{"compound": "SrBiO2Cl", "space_group": "Cmcm, orthorhombic", "system": "(010) slab", "method": "band alignment in G0W0 (on r²SCAN's bands)", "quasiparticle ionisation energy (IE) from G_0W_0 [eV]": 7.31, "EA (G0W0, most stable surface) [eV]": 2.01}
{"compound": "BiScTeO6", "space_group": "P-31c, trigonal", "system": "(0001) slab", "method": "band alignment in G0W0 (on r²SCAN's bands)", "quasiparticle ionisation energy (IE) from G_0W_0 [eV]": 6.56, "electron affinity from one-shot GW [eV]": 2.47, "G0W0 hole injection barrier from silicon at the most stable surface [eV]": 0.62, "lower of the G0W0 electron and hole injection barriers from silicon [eV]": 0.62, "G0W0 conduction band offset at the most stable surface relative to silicon [eV]": 2.15}